| compound | symmetry | functional | atomic volume [Å³/atom] |
|---|---|---|---|
| monoclinic HfS₈Zr₃ | Cm | r2SCAN+D3(BJ) | 22.8 |
| tetragonal BiGaHf₂Pt₂ | I4̄2d | DFT-r2SCAN | 21.0 |